DFT results

PBE run on rhombohedral NiAl (R-3m, rhombohedral), cobalt replacing nickel, 1 in 16 finished: mean density of states in a window of roughly ±0.4 eV centred on EF = 0.553 states/eV per atom
LDA run on monoclinic Zn2As3I(001) (C2/c, monoclinic), 15.4 Å film finished: theoretical band gap Eg = 0.00 eV
HSE06@PBE run on trigonal Hf2SSe3 (P-3m1, trigonal), 2D form, 1 layer finished: E_vac − E_CBM = 4.65 eV
PBE run on NbC (Immm) finished: calculated density = 7.736 g/cm3, mean NN distance = 2.241 Å, mean nearest-neighbour (NN) distance of niobium for a coordination number of 6 = 2.241 Å [observed: NbC (face-centred cubic, Fm-3m): density = 7.85 g/cm³]
PBEsol run on Hg4S2SeTe (Cm), (010) surface, 10.8 Å film finished: specific surface energy = 0.16 J m⁻²
PBE run on monoclinic Sc2GaAlN4 (Pm, monoclinic) finished: ε∞ (isotropic average) = 6.128
PBEsol run on tetragonal HfO2(100) (P42/nmc, tetragonal), 3.6 Å film finished: E_vac − E_CBM = 2.34 eV [observed: HfO2 (phase not stated): electron affinity = 2.5 eV]
r²SCAN run on SnSSe, sheet finished: harmonic average of the effective mass of holes over crystal directions = 0.396 m_e, average in-plane Young's modulus of the sheet = 68.51 N/m
rigid-ion Morse (force field) run on rhombohedral Mg2TiGeO6 (R3, rhombohedral) finished: average volume per atom = 10.2 A^3/atom
PBE run on W3MoSi8 (Immm), (010) surface, 11.8 Å film finished: mean density of states in a window of roughly ±0.2 eV centred on EF = 0.483 states/eV per atom
PBEsol run on monoclinic Co4Pt2Ni(100) (C2/m, monoclinic), 8.5 Å film finished: mean density of states in a window of roughly ±0.2 eV centred on EF = 1.269 states/eV per atom, spin polarisation near the Fermi level = -67.48 %, maximum local spin moment = 1.913 μ_B
PET-MAD-S 1.6 (machine-learned potential) run on tetragonal LaScGe(100) (I4/mmm, tetragonal), 6.5 Å film finished: specific surface energy = 1.26 J m⁻²
PBE run on K2Pb2PSb (P3m1), (11-20) surface, 6.7 Å film finished: E_vac − E_CBM = 2.92 eV
PBE run on B1 InN(001), 9.3 Å film (remark: doubtful: it includes the strain energy of another functional's geometry) finished: specific surface energy = 0.77 J m⁻²
PET-OMat-S (machine-learned potential) run on SnGeSe3S, 2D form finished: alloy formation energy referenced to the corresponding SnGeSe4 and SnGeS4 sheets = 1.402 meV per atom
WC run on orthorhombic TaNb2C3(010) (Immm, orthorhombic), 6.7 Å film (remark: doubtful) finished: mean density of states in a window of roughly ±0.2 eV centred on EF = 0.372 states/eV per atom